DFT results

r2SCAN+D3(BJ) predicts that Ta₂TiNb₁₂ in I4/m (uniaxial strain ε = -0.75% along [001]) has a density of states within about 0.4 eV of the Fermi level of 1.381 states/eV per atom.
PBEsol gives Sb₅Ga₃As₈ in Pmm2 a density of states within about 0.4 eV of the Fermi level of 0.397 states/eV per atom.
r2SCAN+D3(BJ)-ATM predicts that Ti₅Al₄ in P6₃/mcm (constrained to the Zr₅Al₄ lattice) has a density of states within about 0.4 eV of the Fermi level of 0.940 states/eV per atom, a spin polarisation near the Fermi level of -2.03 % and a largest spin moment on one atom of 0.935 μB.
PBEsol predicts that LiNbIrAl in P4̄2m has a density of states within about 0.4 eV of the Fermi level of 0.255 states/eV per atom.
PBEsol gives TiFeN in P4/nmm (90° spin spiral) a density of states within about 0.4 eV of the Fermi level of 0.773 states/eV per atom, a largest spin moment on one atom of 1.734 μB and an energy relative to the parallel start of 130.6 meV per Fe atom.
LDA gives Ir₂ZnAl in P4₂/mmc (remark: doubtful) a density of states within about 0.4 eV of the Fermi level of 0.301 states/eV per atom.
PBEsol predicts that LaFeIrSi₂ in F222 (I4̄m2 ordered phase) has a density of states within about 0.4 eV of the Fermi level of 0.578 states/eV per atom.
PBEsol gives Ta₆PdAu in P4/mmm a density of states within about 0.4 eV of the Fermi level of 0.901 states/eV per atom.
MS-PBEl gives ZrSn3Se6Te2 in P3m1 (on the lattice of ZrPt3Se6Te2) a density of states within about 0.4 eV of the Fermi level of 0.256 states/eV per atom.
HSE06 gives MnWB in P4/mbm (constrained to the MoWB lattice) a density of states within about 0.4 eV of the Fermi level of 0.266 states/eV per atom, a spin polarisation near the Fermi level of -9.34 % and a largest spin moment on one atom of 3.990 μB.
LDA predicts that ordered Ta₀.₅Nb₀.₅W₀.₅Mo₀.₅ in Cmmm has a density of states within about 0.4 eV of the Fermi level of 0.733 states/eV per atom.
TM gives VW₃Se₅Te₃ in P3m1 a density of states within about 0.4 eV of the Fermi level of 0.540 states/eV per atom, a spin polarisation near the Fermi level of 14.54 % and a largest spin moment on one atom of 1.116 μB.
EV93 gives Ta8Nb2Pd in C2/m (-1.6% uniaxial strain along [010]) a density of states within about 0.4 eV of the Fermi level of 0.961 states/eV per atom.
mBEEF predicts that ordered Hf₀.₅Zr₀.₅Ta₀.₅Nb₀.₅Sn in Ama2 has a density of states within about 0.4 eV of the Fermi level of 0.565 states/eV per atom.
N12 predicts that ordered BaCoSi₀.₂₅Ge₀.₇₅ in I4mm (biaxially strained by +1% in the (001) plane, cell otherwise fixed) has a density of states within about 0.4 eV of the Fermi level of 0.837 states/eV per atom, an energy relative to the unstrained cell of 1.709 meV/atom and a mean in-plane stress, positive in tension of 0.970 GPa.
r²SCAN predicts that Ti₄CoNi₃Si₄ in Pm (uniaxial strain ε = -3% along [010]) has a density of states within about 0.4 eV of the Fermi level of 0.573 states/eV per atom, an energy relative to the unstrained cell of 7.287 meV/atom and a uniaxial stress, positive in tension of -5.754 GPa.
LDA gives SnPt4S7Se3 in P3m1 (at 1.5 GPa) a density of states within about 0.4 eV of the Fermi level of 0.142 states/eV per atom.
r²SCAN gives Sr₃TiAl₂O₉ in P3̄m1 (uniaxial [0001] strain of +3%, laterally clamped) a density of states within about 0.4 eV of the Fermi level of 0.550 states/eV per atom, an energy relative to the unstrained cell of 9.245 meV/atom and a uniaxial stress, positive in tension of 8.932 GPa.
SOGGA predicts that Ti2Sn2SSe7 in P3m1 has a density of states within about 0.4 eV of the Fermi level of 0.550 states/eV per atom.
r²SCAN gives Sr₂YScAg₄Zn₄ in C2/m a density of states within about 0.4 eV of the Fermi level of 0.713 states/eV per atom.
r²SCAN gives W₂Au₁₀Zn₃Pd in Amm2 ((001) in-plane biaxial strain of -0.5%) a density of states within about 0.4 eV of the Fermi level of 0.442 states/eV per atom, an energy relative to the unstrained cell of 0.346 meV/atom and a mean in-plane stress, positive in tension of -0.705 GPa.
r2SCAN+D3(BJ) gives Nb₂VReS₈ in Imm2 a density of states within about 0.4 eV of the Fermi level of 0.382 states/eV per atom.
r²SCAN predicts that Ti₅Pd₂NiSi₈ in Pm ((001) in-plane biaxial strain of -2%) has a density of states within about 0.4 eV of the Fermi level of 0.399 states/eV per atom, an energy relative to the unstrained cell of 9.454 meV/atom and a mean in-plane stress, positive in tension of -5.237 GPa.
LDA gives indium antimonide (InSb) in Cmcm ((010) in-plane biaxial strain of +0.5%) a density of states within about 0.4 eV of the Fermi level of 0.417 states/eV per atom.